First-principles data

Task: estimate the ωB97M-V without VV10//ωB97X-D3(BJ) result for gaseous GeMe3(NHMe) (name: trimethyl(methylamino)germane) (remark: not checked against measurements).
Answer: isotropic static electronic polarizability 13.5 Å^3

Task: estimate the ωB97M-V without VV10//ωB97X-D3(BJ) result for gaseous TiF3(NH2) (name: amidotrifluorotitanium) (remark: not checked against measurements).
Answer: isotropic static electronic polarizability 6.47 Å^3

Q: What does ωB97M-V without VV10//ωB97X-D3(BJ) give for gaseous ZnCl2(OH2) (name: aquadichlorozinc) (remark: not checked against measurements)?
A: The isotropic static electronic polarizability is 9.00 Å^3.

Task: estimate the ωB97M-V without VV10//ωB97X-D3(BJ) result for gaseous Hf(NMe2)3(OEt) (name: tris(dimethylamido)(ethoxo)hafnium) (remark: not checked against measurements).
Answer: isotropic static electronic polarizability 26.4 Å^3

Task: estimate the ωB97M-V without VV10//ωB97X-D3(BJ) result for gaseous Ta(O)Me3 (name: trimethyloxotantalum) (remark: not checked against measurements).
Answer: isotropic static electronic polarizability 12.4 Å^3

Q: What does ωB97M-V without VV10//ωB97X-D3(BJ) give for gaseous Mg(OH)(OiPr) (name: hydroxo(isopropoxo)magnesium) (remark: not checked against measurements)?
A: The isotropic static electronic polarizability is 10.1 Å^3.

Q: What does ωB97M-V without VV10//ωB97X-D3(BJ) give for gaseous TaF5(NHMe2) (name: (dimethylamine)pentafluorotantalum) (remark: not checked against measurements)?
A: The isotropic static electronic polarizability is 11.2 Å^3.

Task: estimate the ωB97M-V without VV10//ωB97X-D3(BJ) result for gaseous Mo(CO)3(PF3) (name: tricarbonyl(trifluorophosphine)molybdenum) (remark: not checked against measurements).
Answer: isotropic static electronic polarizability 17.0 Å^3

Task: estimate the ωB97M-V without VV10//ωB97X-D3(BJ) result for gaseous SiClBr2 (name: dibromochlorosilyl radical) (remark: not checked against measurements).
Answer: isotropic static electronic polarizability 12.7 Å^3

Q: What does ωB97M-V without VV10//ωB97X-D3(BJ) give for gaseous GaMe2(NMe3) (name: dimethyl(trimethylamine)gallium) (remark: not checked against measurements)?
A: The isotropic static electronic polarizability is 17.5 Å^3.

Q: What does ωB97M-V without VV10//ωB97X-D3(BJ) give for gaseous ZnMe(dmp) (name: (3-dimethylaminopropyl)(methyl)zinc) (remark: not checked against measurements)?
A: The isotropic static electronic polarizability is 16.2 Å^3.

Q: What does ωB97M-V without VV10//ωB97X-D3(BJ) give for gaseous FeCpCl(CO) (name: carbonylchloro(cyclopentadienyl)iron) (remark: not checked against measurements; a ground state's spin is unsure)?
A: The isotropic static electronic polarizability is 16.2 Å^3.

Task: estimate the ωB97M-V without VV10//ωB97X-D3(BJ) result for gaseous TiCl(NH2)3 (name: triamidochlorotitanium) (remark: not checked against measurements).
Answer: isotropic static electronic polarizability 12.1 Å^3

Q: What does ωB97M-V without VV10//ωB97X-D3(BJ) give for gaseous V(O)H2 (name: dihydridooxovanadium) (remark: not checked against measurements)?
A: The isotropic static electronic polarizability is 6.19 Å^3.

Q: What does ωB97M-V without VV10//ωB97X-D3(BJ) give for gaseous BH2(CO) (name: carbonyldihydridoboron) (remark: not checked against measurements)?
A: The isotropic static electronic polarizability is 4.93 Å^3.

Task: estimate the ωB97M-V without VV10//ωB97X-D3(BJ) result for gaseous SiCl2I2 (name: dichlorodiiodosilane) (remark: not checked against measurements).
Answer: isotropic static electronic polarizability 17.8 Å^3